Simulation summary

| Crystal | Space group | System | Theory | Remark | Result |
|---|---|---|---|---|---|
| CO | Pnma | - | r²SCAN+D3(BJ) | - | CBM effective mass 1.38 mₑ |
| hexagonal ZnAl₂GeO₆ | P6̄m2 | - | AM05 | doubtful: it includes the strain energy of another functional's geometry | formation energy from the elements -1.94 eV atom⁻¹ |
| orthorhombic CaMn₂N₃ | Cmcm | - | PET-OMat-S (machine-learned potential) | - | formation energy from the elements -0.50 eV atom⁻¹ |
| YTiGe | P4/nmm | - | optB88-vdW | doubtful: it includes the strain energy of another functional's geometry | formation energy from the elements -0.69 eV atom⁻¹ |
| rhombohedral HgZn₆S₇ | R3m | - | r2SCAN | - | calculated smallest direct gap 1.378 eV |
| Sn5Hg2Se3Te4 | Imm2 | - | PET-OMAD-S (machine-learned potential) | - | formation energy from the elements -0.27 eV atom⁻¹ |
| tetragonal V₅MnFe₄ | P4/mmm | ε_biax = +3% in the (001) plane, all other strains zero | r2SCAN | doubtful | electronic density of states near the Fermi level (within about 0.2 eV) 0.590 states/eV per atom; spin polarization around the Fermi energy 34.46 %; largest on-site spin moment 2.871 Bohr magnetons |
| Co6VSi4 | P-6m2 | on the lattice of Co6ZrSi4 | BEEF-vdW | - | magnetic moment 0.24 Bohr magnetons per atom |
| rhombohedral perovskite LaCuO₃ | - | ε_biax = +1% in the (0001) plane, all other strains zero | PBEsol | doubtful | mean in-plane stress (negative in compression) 3.740 GPa |
| monoclinic indium niobate | - | +1% strain applied along the [010] axis | G0W0+BSE | - | binding energy of the first direct exciton 0.530 eV; lowest dipole-allowed exciton energy 4.855 eV; optical reflectivity at a wavelength of 589 nm 15.14 %; refractive index at 589 nm 2.274 |
| BaSrAgBi | F-43m | - | r²SCAN+rVV10 | - | onset of the high-absorption region (α ≥ 10/μm) 0.674 eV; optical reflectivity at a wavelength of 589 nm 33.81 %; refractive index at 589 nm 3.322; Im(ñ) at 589 nm 1.181; refractive index at 193 nm 0.815; Im(ñ) at 193 nm 1.506 |
| rhombohedral SrMg₂Bi₂O₈ | R3̄ | - | r2SCAN | - | V/N 13.9 Å3/atom |